{"formula": "orthorhombic Mn3Co2O8", "sg": "Pmn2_1, No. 31", "case": "(010) facet, against: water", "xc": "r²SCAN", "remark": "a learned potential puts a cut that couldn't be used 0.15 J/m² lower", "IE (semilocal DFT) [eV]": 6.18, "χ (semilocal DFT) [eV]": 5.31}